{"formula": "CdSe", "sg": "Fm-3m", "xc": "GGA-PBEsol", "density ρ [g cm⁻³]": 7.159, "mean NN distance [Å]": 2.810, "lattice parameter a [Å]": 5.621, "average nearest-neighbor distance at the 6-coordinate Cd site [Å]": 2.810, "expt.": "CdSe (P63mc): density = 5.653 g/cm³"}